Computed values

crystal  case  method  remark  result
Sn-doped, O-deficient polar orthorhombic Pca2_1 ZrO2 with Sn on 6.25% of cation sites and uncompensated vacancies on 3.12% of O sites  zero stress, single Zr30Sn2O62 SQS, single domain, axis 1 ∥ long axis, axis 3 ∥ P (fluorite reference)  PBEsol  not checked against measurements  piezoelectric constant d33 -1.5 pm/V; piezoelectric constant d31 -3.0 pm/V; piezoelectric constant d32 -4.4 pm/V; piezoelectric constant d15 -4.3 pm/V; piezoelectric constant d24 10.0 pm/V; piezoelectric constant d33,f of a clamped film (along c) -3.87 pm/V
polar orthorhombic (Pca21) Hf0.5Zr0.5O2 with Al on 3.12% of the cation sites and Ta on 3.12% of the cation sites  zero stress, single Hf15Zr15AlTaO64 SQS, single domain, axis 1 ∥ long axis, axis 3 ∥ P (fluorite reference)  r2SCAN  not checked against measurements  piezoelectric constant d33 -1.7 pm/V; piezoelectric constant d31 -5.8 pm/V; piezoelectric constant d32 -2.1 pm/V; piezoelectric constant d15 -5.0 pm/V; piezoelectric constant d24 8.2 pm/V; piezoelectric constant d33,f of a clamped film (along c) -3.84 pm/V
wurtzite GaN co-doped with Li (16.7% of cation sites) and Nb (16.7% of cation sites)  unstressed single-domain crystal, disorder represented by a single Ga32Li8Nb8N48 quasirandom cell  r2SCAN  the same calculation in r2SCAN+rVV10 missed its lab check; the gap is narrow, which makes responses unsure  piezoelectric constant d33 6.6 pm/V; piezoelectric constant d31 -2.5 pm/V; piezoelectric constant d15 -2.5 pm/V; piezoelectric constant d33,f of a clamped film (along c) 4.53 pm/V
wurtzite GaN with Mg on 25% of the cation sites and Si on 25% of the cation sites  stress-free, one quasi-random Ga24Mg12Si12N48 cell, single domain  r2SCAN  the same calculation in r2SCAN+rVV10 missed its lab check  piezoelectric constant d33 4.0 pm/V; piezoelectric constant d31 -1.8 pm/V; piezoelectric constant d15 -2.6 pm/V; piezoelectric constant d33,f of a clamped film (along c) 2.99 pm/V